Zr2ZnIn3 in I4_1md by r2SCAN → volume 20.8 Å³/atom